DFT results

When Zr adatom on a freestanding 2H-MoTe2 monolayer is calculated with DFT-HSE06 (remark: the same atoms are lower as another defect; such values missed their lab check), the transition level above valence band (+2/+1) is 0.21 eV, the transition level below conduction band (+2/+1) is 1.36 eV, the transition level relative to the vacuum level (+2/+1) is -5.01 eV, the transition level above valence band (+1/0) is 0.86 eV, the transition level below conduction band (+1/0) is 0.71 eV and the transition level relative to the vacuum level (+1/0) is -4.35 eV.
When interstitial P diffusion in NbSi2 [P6222, #180] (phosphorus substitutes for and ejects a lattice silicon atom during migration, within the (001) plane, where diffusion is slowest) is calculated with RPBE + harmonic transition-state theory on rescaled r2SCAN geometries and vibrations (remark: not checked against measurements; one saddle of the network is mostly a move of host atoms, with an assumed prefactor; most of the impurity would be trapped at vacancies, so a measured diffusivity would be lower), the log10 of the diffusivity in m²/s (100 °C) is -16.3, the log10 of the diffusivity in m²/s (400 °C) is -11.8, the log10 of the diffusivity in m²/s (800 °C) is -9.8, the activation energy of diffusion (Arrhenius slope at 400 °C) is 0.74 eV and the log10 of the diffusion prefactor D0 in m²/s (400 °C) is -6.3.
We ran DFT-r2SCAN on a Cr_i center in inverse spinel Zn2SnO4 [P4122, #91] (remark: this charge state isn't settled) and found that its distance from the Cr atom to its nearest neighbour, O (charge +5) is 1.63 Å, its distance from the Cr atom to its nearest neighbour, O (charge +4) is 1.73 Å and its distance from the Cr atom to its nearest neighbour, O (charge +3) is 1.90 Å.
We ran PBE0-D3(BJ)//ωB97X-D3(BJ) on the gas-phase protolysis Nb(N(CH3)2)5 + CH3CH(CH3)OH → Nb(CH3CH(CH3)O)(N(CH3)2)4 + HN(CH3)2 (remark: the same calculation in ωB97M-V missed its lab check on activation energies) and found that its activation enthalpy at 298 K (from separated reactants, singlet path) is -14.0 kJ/mol.
When the BCl3 adsorption complex on clean Cu(110) (molecular adsorption, coverage 0.93 nm⁻²) is calculated with r2SCAN+rVV10, the shortest bond from adsorbate Cl to surface Cu is 2.39 Å, the shortest bond from adsorbate B to surface Cu is 2.16 Å and the largest change in B-Cl bond length on adsorption is 0.189 Å.
We ran harmonic transition-state theory on RPBE//rev-vdW-DF2 on the splitting of surface-bound Mo(N(CH3)2)4 into the adsorbates Mo(CH3NCH2)(N(CH3)2)3 and H on the (321) face of molybdenum carrying 5.4 preadsorbed silicon atoms per nm² (1.67 nm² surface supercell) (remark: may be too fast, as any rise to the separated fragments isn't counted; the reactant is unbound in this method, so this means little) and found that its log10 of the forward rate constant in s⁻¹ (200 °C) is 7.1, its log10 of the forward rate constant in s⁻¹ (300 °C) is 8.2 and its log10 of the forward rate constant in s⁻¹ (400 °C) is 9.0.
When the etch step (*N)2(*NH)SiCl + H2O(g) → (*N)2(*NH)Si(OH) + HCl(g) (H2O replacing Cl) on NH2/NH-terminated β-Si3N4(0001) (6.0 NH2/nm², 6.0 NH/nm²) (1.50 nm² supercell) is calculated with r2SCAN+rVV10, the computed gap of the thin slab with its surface states (before the step) is 3.91 eV and the computed gap of the thin slab with its surface states (after the step, with any gaseous product gone) is 3.71 eV.
We ran rev-vdW-DF2 on SiHCl2 adsorbed on Si-terminated NiSi2(111) precovered with 7.8 CO per nm² (1.15 nm² cell) (remark: an adsorbed state may be short-lived; the layer has a lower arrangement that the search missed; the layer is metastable) and found that its shortest bond from adsorbate Si to surface Si is 2.34 Å, its longest Cl-Si bond length within the adsorbate is 2.08 Å and its Si-H bond length within the adsorbate is 1.49 Å.
We ran DFT-HSE06 on Rh on Mg's site in MgO [Fm-3m] (in its lowest form at each charge) (remark: not checked against measurements) and found that its transition level above valence band (+1/0) is 3.73 eV, its pressure coefficient of the transition level's height above the valence band (+1/0) is 19 meV/GPa and its pressure coefficient of the transition level's depth below the conduction band (+1/0) is 46 meV/GPa.
We ran HSE06 on r2SCAN+rVV10 geometries on planar-constrained hexagonal h-Al0.75Sc0.25N with 8.33% of the cations replaced by Zn and 8.33% by Ti (zero external stress, random alloy modelled by one Al28Sc12Ti4Zn4N48 SQS) (remark: not checked against measurements) and found that its energy relative to the wurtzite phase is 73.6 meV per formula unit.
When interstitial Pt diffusion in HfC [Fm-3m, #225] is calculated with DFT-r2SCAN, the Bader charge of Pt (in the lowest state) is -1.26 e, the magnetic moment of Pt (in the lowest state) is 0 μB, the relaxation volume (in the lowest state) is 23.7 Å³, the shortest Pt-C distance (in the lowest state) is 2.15 Å and the shortest Pt-Hf distance (in the lowest state) is 2.54 Å.
When the cleavage of the Si–N bond of SiF2-NH in cyclic SiF2NH(SiH2NH)3, a cluster model for silicon nitride, by aqueous HF2⁻ (microsolvated by 3 extra waters, 1 mol/L etchant, associative route) is calculated with ωB97M-V/SMD//B3LYP-D4 (remark: this method missed its lab check), the electronic energy of the third transition state relative to the separated reactants (Si-O forms) is -54.1 kJ/mol, the electronic energy of the fourth intermediate relative to the separated reactants (adduct) is -68.7 kJ/mol, the electronic energy of the fourth transition state relative to the separated reactants (Si-N breaks and H transfer) is -56.9 kJ/mol and the electronic energy of the product complex relative to the separated reactants is -150.6 kJ/mol.
When the reaction HBr(g) → HBr(surface, split or whole) on initially uncovered monoclinic-phase HfO2 (-111) facet following adsorption of 10.7 HBr per square nanometre (surface unit cell of 1.31 nm²) is calculated with RPBE//r2SCAN+rVV10 (remark: not checked against measurements; a rebuilt layer, which a real surface needn't reach), the mean reaction energy (from 6.9 per nm² up to this coverage) is 0.06 eV.
We ran DFT-HSE06 on an Ag_Al center in AlN (charge -1, spin 1/2, about C3v symmetry, nucleus: N with 3 Al at 1.81 to 1.84 Å and 1 Ag at 2.18 Å, 3.49 Å from the atom with the most spin, mean of 3 alike) and found that its isotropic ¹⁴N hyperfine coupling a is 3.12 MHz, its axial ¹⁴N hyperfine coupling b (A∥ = a + 2b) is 3.51 MHz, its quadrupole coupling eQVzz/h of ¹⁴N is 1.02 MHz, its field-gradient asymmetry η is 0.40, its net spin on the atom (in its Voronoi cell) is 0.065 electrons and its net s spin on the atom (in its PAW sphere) is 0.002 electrons.
We ran LC-ωPBE-D3(BJ)/SMD//B3LYP-D4 on the aqueous cleavage of the W-O bond of WO2(OH)-OWO2OH (a cluster model of WO3) by H2O2 (keeping its O-O bond) (3 further explicit waters, etchant at 1 mol/L, a path on which the metal first binds the new group) (remark: this method missed its lab check; the change with temperature is unreliable; the metal has fewer neighbors than in many solids, so may react far more easily than its film; the metal may hold too few waters; ωB97M-V's barriers on metals are below measured ones; forms with a further bridge, which can be much lower, were left out) and found that its log10 of the Eyring rate per bond in s⁻¹ (80 °C, 1 mol/L of etchant) is 4.5.
We ran r2SCAN+rVV10 on the etch step HCl(g) → Cl (on 1 Al) + H (on 1 OH) (HCl splitting its H-Cl bond, starting over Al and O) on hydroxylated α-Al2O3(1-102) with 4.1 μ1-OH and 4.1 μ-OH per nm² (1.22 nm² supercell) (remark: not checked against measurements; no saddle was found) and found that its activation barrier (from the start of the path) is 0.00 eV.